crystal  space group  functional  result
Al4P5Si7  P-4m2  r2SCAN  mean linear thermal expansion coefficient at 300 K within the full quasi-harmonic approximation (r2SCAN) 3.6 10⁻⁶/K; degree of cancellation of the positive CTE contribution by negative thermal expansion (NTE) modes at T = 300 K, calculated with r2SCAN 27 %
K2Sb  R-3m  r2SCAN+rVV10  E_form -0.55 eV atom⁻¹
Ca4MgRh6Sb6  Im-3m  r2SCAN  calculated band gap Eg 0.00 eV
I3Li6N  R-3  HSE06+D3  magnetization M 0.00 μB/atom